compound; system; method; remark; Ga 2p3/2 core-level shift with respect to the substrate line [eV]
amorphous InGaZnO4 with a surface OH density of 6.9 nm⁻²; "surface Ga atom (bonded to 3 O, and to F of the adsorbate; 1.2 Å below the adsorbate-free surface's top heavy atom) beside reacted HF (split into F (on Ga) and H (on O)), adsorption density 0.86 nm⁻²"; HSE06 ΔSCF on r2SCAN+rVV10 geometries; "its lab check passed, but had no case like this; one small patch, and a learned potential made the glass; the surface is metastable, as it has a lower form; other products may be lower"; 0.67